CaPd₂As₂ [I4/mmm, No. 139], (001) biaxial strain, ε = +2%; GGA-PBE; lowest optical phonon at the zone centre (negative if imaginary): -27.18 cm⁻¹
Sn2S3Se, sheet; GGA-PBE; calculated band gap: 1.11 eV
CoNiGeSi [Pmc2₁, No. 26]; DFT-LDA; calculated band gap: 0.00 eV
Ag₅PS₄Cl₂ [Amm2, No. 38], (010) biaxial strain, ε = -1.6%; GGA-PBE; longest distance from Cl to its first shell of neighbours: 2.646 Å; strain normal to the (010) plane: 1.449 %